DFT results

When LiBaH3 [Pm-3m, no. 221] (temperature: 300) is calculated with Boltzmann equation in PET-MAD, on a structure that the potential relaxed and DFT didn't, the off-diagonal fraction κ_OD/κ_L at room temperature (phonon Boltzmann transport, MLFF) is 2.74 %, the MLIP-BTE ratio of four-phonon to total scattering for heat-conducting modes at room temperature is 24.6 %, the cutoff MFP giving half of the total lattice thermal conductivity at room temperature by the BTE with a machine-learned force field is 111.3 nm, the MLIP lattice thermal conductivity in the a direction at room temperature from the phonon BTE is 6.81 W/m·K, the b-axis lattice thermal conductivity at room temperature (machine-learned interatomic potential, phonon BTE) is 6.81 W/m·K and the lattice thermal conductivity κ_L in the c direction at room temperature from the phonon BTE with a machine learning interatomic potential is 6.81 W/m·K.